AgCuGeO4Zn (I-4) was studied in r²SCAN+rVV10, where its calculated energy gap equals 0.00 eV. Within r2SCAN, CoHg8Pt (Pm-3m) is found to have a calculated energy gap of 0.00 eV. O6Sc2Te (P321) was studied in HSE06, where its calculated energy gap equals 4.98 eV. As8Cs6Ga13Ge13 (F-43m) was studied in r2SCAN, where its calculated energy gap equals 0.00 eV.